Computed values

## Ta2MoCo in P4/mmm, No. 123
r²SCAN results
EFG Vzz (Ta): 6.39 ×10²¹ V/m²
EFG asymmetry (Ta): 0.00
magnitude of e²qQ/h at the Ta site: 490 MHz
highest Ta NQR frequency: 105 MHz
EFG Vzz (Mo): 4.52 ×10²¹ V/m²
EFG asymmetry (Mo): 0.00

## C16H10Fe2N2O5S in P-1, No. 2
r²SCAN+rVV10 results
⟨q_Bader⟩(N): -1.31 e
⟨q_Bader⟩(H): 0.09 e
⟨q_Bader⟩(Fe): 0.87 e
⟨q_Bader⟩(C): 0.40 e
⟨q_Bader⟩(O): -1.22 e
⟨q_Bader⟩(S): -0.29 e

## Ni2Mn3O8 in Pmn21
r²SCAN+U results
effective density of states in the valence band at 300 K: 9.1e+20 cm^-3
ΔE to next VB (same spin): 0.00 eV
energy separation between the spin-up and spin-down valence-band maxima: 0.01 eV

## Na3PaPu2Te6 in C2/m
r²SCAN+rVV10 results
magnetic moment per atom: 1.00 Bohr magnetons per atom

## Ti2Ge in Pnma, No. 62
r²SCAN results
mean Bader atomic volume of titanium: 12.5 Å3
mean Bader atomic volume of germanium: 22.6 Å3

## WMo2Al8 in C2/m, No. 12
r²SCAN results
remark: metallic, and in good metals electrons carry most of the heat
Pugh's ratio B/G: 1.34
vl: 7.23 km s⁻¹
vt: 4.42 km s⁻¹
Debye velocity: 4.88 km s⁻¹
Debye characteristic temperature: 590 K
minimum lattice contribution to the thermal conductivity: 1.5 W/m·K

## MnPd2Pt5 in I4/mmm
r²SCAN results
μ_0M_s: 0.52 T
spin polarization ratio at the Fermi level: 13 %

## Mg6ZnGa in Amm2, No. 38
r²SCAN results
reflectivity (450 nm): 88 %
reflectivity (550 nm): 87 %
reflectivity (633 nm): 86 %
reflectivity (650 nm): 86 %

## DyNiIn2 in Cmcm
r²SCAN results
Dy 5d electron count per atom (filled states): 2.2
occupied Dy 5d band centre relative to EF: -2.25 eV
Ni 3d electron count per atom (filled states): 8.9
occupied Ni 3d band centre relative to EF: -1.71 eV
In 5s electron count per atom (filled states): 1.1
occupied In 5s band centre relative to EF: -6.04 eV

## Ba8Cr3N8 in C2/m, No. 12
r²SCAN results
stiffness coefficient c44: 22.0 GPa
stiffness coefficient c55: 22.1 GPa
stiffness coefficient c66: 23.4 GPa
stiffness coefficient c15: 4.7 GPa
stiffness coefficient c25: -0.8 GPa
stiffness coefficient c35: 4.1 GPa

## Mg3Pd2PtZn3 in P-62m
r²SCAN results
L* (CIELAB colour): 83
redness (a*): -2
b* value: 15
C* value in CIELAB color space: 15

## CuAlW2O8 in P2/c, No. 13
r²SCAN results
formation energy relative to the convex hull: 37 meV per atom
E_coh: 6.11 eV per atom
volumetric mass density: 7.82 g cm⁻³
formation energy with SOC: -2.258 eV per atom

## Li2RhGe2 in R-3m
r²SCAN results
ε2 at 3 eV excluding the intraband (Drude) term: 10
ε2 at 5 eV excluding the intraband (Drude) term: 10

## Zr4TiAg in P4/mmm, No. 123
r²SCAN results
bulk elastic modulus: 98 GPa

## MgZrRuRh in F-43m, No. 216
r²SCAN results
volume: 16.1 Å³ per atom

## CsBa2MoF8 in P2/m, No. 10
HSE results
theoretical E_gap: 4.55 eV

## Ni2As in P4/nmm
r²SCAN results
worst-axis ρ0λ: 8.75 ×10⁻¹⁶ Ω m²

## TlPuSe2 in P63/mmc, No. 194
r²SCAN+rVV10 results
ab-plane effective electron mass: 5.9 m_0

## YCBr in C2/m, No. 12
HSE results
theoretical E_gap: 0.00 eV
measured: band gap = 0 eV (a metal, no gap)

## Ag3BrCl3 in P21/m, No. 11
r²SCAN+rVV10 results
unscreened plasma frequency: 2.10 eV
RMS Fermi velocity: 2.45 ×10⁵ m/s
resistivity–mean free path product (ρλ): 32.2 ×10⁻¹⁶ Ω m²
smallest principal plasma frequency: 0.76 eV
plasma frequency along the direction where it is highest: 3.39 eV
resistivity scaling figure of merit ρλ for the best axis: 12.9 ×10⁻¹⁶ Ω m²

## CaSc2Zn9 in R-3m, No. 166
r²SCAN results
theoretical E_gap: 0.00 eV

## Cs2NbBrCl6 in P-1
r²SCAN+rVV10 results
electron effective mass at 6° from the b axis: 2.9 m_0
me* at 11° from a: 4.7 m_0
electron mass 8° off the ab-plane normal: 12 m_0

## Ca4Mg3Ga in P4/mmm, No. 123
r²SCAN results
volume-normalised absorption cross-section of a small spherical particle in water over 400–700 nm: 33 μm²/μm³
volume-normalised absorption cross-section of a small spherical particle in water over 700–1350 nm: 6.8 μm²/μm³

## Ca2Rh5InAs2 in P4/mbm, No. 127
r²SCAN results
Fermi-level DOS projected onto Ca 3d orbitals (per eV per Ca atom): 0.089
Fermi-level DOS projected onto Rh 4d orbitals (per eV per Rh atom): 0.35
Fermi-level DOS projected onto In 5s orbitals (per eV per In atom): 0.033
Fermi-level DOS projected onto In 5p orbitals (per eV per In atom): 0.21
Fermi-level DOS projected onto As 4s orbitals (per eV per As atom): 0.063
Fermi-level DOS projected onto As 4p orbitals (per eV per As atom): 0.19

## YFe2O4 in P-1, No. 2
HSE results
theoretical E_gap: 1.85 eV

## C7H7FN2S in P21/c
r²SCAN+rVV10 results
⟨q_Bader⟩(C): 0.25 e
⟨q_Bader⟩(H): 0.25 e
⟨q_Bader⟩(N): -1.31 e
⟨q_Bader⟩(S): -0.15 e
⟨q_Bader⟩(F): -0.69 e

## K2PbCeS4 in P2/m, No. 10
r²SCAN+rVV10 results
formation energy relative to the convex hull: 0.0 meV per atom
E_coh: 4.26 eV per atom
volumetric mass density: 4.19 g cm⁻³
formation energy with SOC: -1.529 eV per atom

## Na3La2PrTe6 in C2/m, No. 12
r²SCAN+rVV10 results
NN Pr–Te separation: 3.20 angstrom
NN La–Te separation: 3.22 angstrom
NN Na–Te separation: 3.25 angstrom

## ZrRuB4 in Pbam, No. 55
r²SCAN results
unscreened plasma frequency: 3.68 eV
RMS Fermi velocity: 4.55 ×10⁵ m/s
resistivity–mean free path product (ρλ): 17.5 ×10⁻¹⁶ Ω m²
smallest principal plasma frequency: 3.28 eV
plasma frequency along the direction where it is highest: 4.11 eV
resistivity scaling figure of merit ρλ for the best axis: 15.5 ×10⁻¹⁶ Ω m²

## ZrNiPd2 in P4/mmm
r²SCAN results
E_form: -0.64 eV per atom

## CsNaAg2I4 in I222, No. 23
r²SCAN with spin–orbit coupling results
Eg (r2SCAN+SOC): 2.46 eV

## HfV2Se6 in C2/m, No. 12
r²SCAN+rVV10 results
stiffness coefficient c44: 25.7 GPa
stiffness coefficient c55: 28.8 GPa
stiffness coefficient c66: 19.7 GPa
stiffness coefficient c15: 10.5 GPa
stiffness coefficient c25: 7.6 GPa
stiffness coefficient c35: 22.4 GPa